Q: What does r²SCAN+rVV10 give for polar o-ZrO$_{2}$ with 6.25% of the cations replaced by Tb and 1.56% of the O sites left vacant as compensation (stress-free, one quasi-random Zr30Tb2O63 cell)?
A: The mean static dielectric constant at fixed strain is 26.3, the static dielectric constant for E ∥ a (long axis), clamped cell is 21.2, the constant-strain static dielectric constant, b-axis component is 26.7 and the low-frequency dielectric constant along [001], the polar axis, at constant strain is 30.9.

Task: estimate the PBEsol result for Hf$_{0.5}$Zr$_{0.5}$O$_{2}$:Zn (3.12 cat%) in the monoclinic P21/c phase with compensating V_O on 1.56% of sites (clamped to the polar phase's (001) plane at +2% biaxial strain, in its own lowest orientation, one quasi-random Zr16Hf15ZnO63 cell) (remark: not checked against measurements).
Answer: mean static dielectric constant at fixed strain 19.2, ε$_{zz}$(0) at fixed strain, z along the film normal, long and twofold axes perpendicular to z 21.6, one third of the trace of the optical dielectric tensor 5.07, smallest principal component of the clamped static dielectric tensor 16.3, intermediate principal static dielectric constant (strain-clamped) 19.6 and ε$_{max}$^S (static, largest principal value) 21.7

Task: estimate the r2SCAN result for Hf$_{0.5}$Zr$_{0.5}$O$_{2}$:Sb (18.8 cat%) in the monoclinic P21/c phase with compensating V_O on 4.69% of sites (stress-free, one quasi-random Hf13Zr13Sb6O61 cell).
Answer: mean static dielectric constant at fixed strain 22.4, smallest principal component of the clamped static dielectric tensor 19.0, intermediate principal static dielectric constant (strain-clamped) 22.3 and ε$_{max}$^S (static, largest principal value) 25.7

Q: What does r2SCAN give for polar o-HfO$_{2}$ with 3.12% of the cations replaced by Sr and 1.56% of the O sites left vacant as compensation ((001) film at +1% biaxial strain, one quasi-random Hf31SrO63 cell) (remark: not checked against measurements)?
A: The mean static dielectric constant at fixed strain is 23.1, the out-of-plane static relative permittivity of the film, strain-clamped is 23.9, the one third of the trace of the optical dielectric tensor is 4.65, the static dielectric constant for E ∥ a (long axis), clamped cell is 20.3, the constant-strain static dielectric constant, b-axis component is 25.0 and the low-frequency dielectric constant along [001], the polar axis, at constant strain is 23.9.

Q: What does PBEsol give for Ca,Mo-codoped polar orthorhombic ZrO$_{2}$ (Pca2₁) with 3.12% Ca and 3.12% Mo on the cation sites (stress-free, one quasi-random Zr30CaMoO64 cell)?
A: The mean static dielectric constant at fixed strain is 27.9, the static dielectric constant for E ∥ a (long axis), clamped cell is 23.7, the constant-strain static dielectric constant, b-axis component is 30.2 and the low-frequency dielectric constant along [001], the polar axis, at constant strain is 29.9.

Task: estimate the HSE06 result for ZrO$_{2}$ in the tetragonal P42/nmc phase with 18.8% cerium substitution on the cation sublattice (stress-free, one quasi-random Zr26Ce6O64 cell) (remark: the same calculation in r2SCAN+rVV10 missed its lab check).
Answer: mean static dielectric constant at fixed strain 49.7, smallest principal component of the clamped static dielectric tensor 21.8, intermediate principal static dielectric constant (strain-clamped) 61.7 and ε$_{max}$^S (static, largest principal value) 65.7

Q: What does r2SCAN give for ZrO$_{2}$ with the monoclinic P21/c structure and dual cation substitution by Al (6.25%) and Ta (6.25%) (clamped to the polar phase's (001) plane at +2% biaxial strain, in its own lowest orientation, one quasi-random Zr28Al2Ta2O64 cell) (remark: not checked against measurements)?
A: The mean static dielectric constant at fixed strain is 20.3, the ε$_{zz}$(0) at fixed strain, z along the film normal, long and twofold axes perpendicular to z is 22.9, the one third of the trace of the optical dielectric tensor is 4.80, the smallest principal component of the clamped static dielectric tensor is 17.0, the intermediate principal static dielectric constant (strain-clamped) is 21.0 and the ε$_{max}$^S (static, largest principal value) is 22.9.

Q: What does r²SCAN+rVV10 give for Sc/Nb co-doped tetragonal ZrO$_{2}$ (P42/nmc) with 6.25% Sc and 6.25% Nb on the cation sites (stress-free, one quasi-random Zr28Sc2Nb2O64 cell) (remark: this method missed its lab check)?
A: The mean static dielectric constant at fixed strain is 52.2, the smallest principal component of the clamped static dielectric tensor is 18.7, the intermediate principal static dielectric constant (strain-clamped) is 68.5 and the ε$_{max}$^S (static, largest principal value) is 69.5.